compound & space group & functional & result & expt. \\
\hline
SrZnVO$_{4}$(OH) & P2$_{1}$2$_{1}$2$_{1}$ & r2SCAN+rVV10 & mass per unit volume 4.48 g/cm3; energy relative to competing phases -40 meV per atom; cohesive energy 5.26 eV per atom & - \\
KCaI$_{3}$ (potassium calcium triiodide) & R3c & r2SCAN+rVV10 & mass per unit volume 3.57 g/cm3; cohesive energy 3.26 eV per atom & KCaI3 (Cmcm): density = 3.81 g/cm³ \\